Si: silicon with 3 As added and 2 Si removed, in charge state +2, structure 1c9b72 was studied in PBEsol, where its ΔE vs. initial structure equals -0.83 eV.